Crystal & Symmetry & System & Method & Remark & Result & measured \\
\hline
ordered Cd$_{0.5}$Mg$_{0.25}$Zn$_{0.25}$S$_{0.75}$Te$_{0.25}$ & Pm, #6 & substitutional Tl impurity at the Cd site (next to 3 S and 1 Te), on 1 of 8 sublattice sites & r2SCAN+rVV10 & doubtful: it includes the strain energy of another functional's geometry & substitutional energy 1.64 eV & - \\
4H-Ag (10-10) & - & film 10.2 angstroms in thickness & CHGNet 0.3.0 (machine-learned potential) & - & surface energy per unit area 0.52 J/m^2 & Ag (Fm-3m): mean surface energy 1.14 J/m² (crystal-vapor) \\
Y$_{2}$Sc$_{3}$N$_{5}$ & C2/m, #12 & neutral vacant Sc site (site 1 of 2), 30-site supercell & vdW-DF-cx & doubtful: the moment doesn't fit the electron count, so bands are partly filled on this k-mesh & net spin magnetization integrated over the cell 1.117 μB; largest local magnetic moment (spin contribution) 0.158 μB & - \\
1T-PtSe$_{2}$ & - & ultrathin sheet, 2 monolayers & PBE+D3(BJ) & - & average nearest-neighbour interatomic distance 2.518 Å; thickness excluding van der Waals radii 7.596 Å; average interlayer spacing 4.973 Å & - \\